| Formula | Space group | Method | Result |
|---|---|---|---|
| orthorhombic barium copper zirconium sulfide (BaCu2ZrS4) | No. 23 | r2SCAN meta-GGA | field gradient Vzz (S) 3.95 ×10²¹ V/m²; field gradient's asymmetry (S) 0.38; quadrupole coupling size (S) 6.63 MHz; highest NQR line (S) 3.39 MHz |
| tetragonal CuFr2BrCl6 | No. 139 | r2SCAN+rVV10 | field gradient Vzz (Br) 109 ×10²¹ V/m²; field gradient's asymmetry (Br) 0.00; quadrupole coupling size (Br) 810 MHz; highest NQR line (Br) 405 MHz |
| Pd6AuSb2 | C2/m | r2SCAN meta-GGA | field gradient Vzz (Sb) 9.22 ×10²¹ V/m²; field gradient's asymmetry (Sb) 0.15; quadrupole coupling size (Sb) 121 MHz; highest NQR line (Sb) 36.1 MHz |
| hexagonal strontium calcium antimonide (Sr2Ca3Sb3) | No. 193 | r2SCAN+rVV10 | field gradient Vzz (Sr) 1.75 ×10²¹ V/m²; field gradient's asymmetry (Sr) 0.00; quadrupole coupling size (Sr) 12.9 MHz; highest NQR line (Sr) 2.15 MHz; field gradient Vzz (Ca) -3.11 ×10²¹ V/m²; field gradient's asymmetry (Ca) 0.64 |
| CaPdZn | P-62m | r2SCAN meta-GGA | field gradient Vzz (Ca) -1.08 ×10²¹ V/m²; field gradient's asymmetry (Ca) 0.26; quadrupole coupling size (Ca) 1.07 MHz; highest NQR line (Ca) 0.227 MHz; field gradient Vzz (Zn) -1.85 ×10²¹ V/m²; field gradient's asymmetry (Zn) 0.90 |
| trigonal Er2O2S | No. 164 | r2SCAN meta-GGA | field gradient Vzz (O) -1.66 ×10²¹ V/m²; field gradient's asymmetry (O) 0.00; quadrupole coupling size (O) 1.03 MHz; highest NQR line (O) 0.308 MHz; field gradient Vzz (S) 1.80 ×10²¹ V/m²; field gradient's asymmetry (S) 0.00 |
| orthorhombic La3RuGa intermetallic | No. 62 | r2SCAN meta-GGA | field gradient Vzz (Ru) -14.0 ×10²¹ V/m²; field gradient's asymmetry (Ru) 1; quadrupole coupling size (Ru) 156 MHz; highest NQR line (Ru) 41.2 MHz; field gradient Vzz (Ga) 2.31 ×10²¹ V/m²; field gradient's asymmetry (Ga) 0.58 |
| ikaite (CaCO3·6H2O) | - | r2SCAN+rVV10 | field gradient Vzz (Ca) 2.39 ×10²¹ V/m²; field gradient's asymmetry (Ca) 0.10; quadrupole coupling size (Ca) 2.36 MHz; highest NQR line (Ca) 0.504 MHz; field gradient Vzz (C) 3.00 ×10²¹ V/m²; field gradient's asymmetry (C) 0.05 |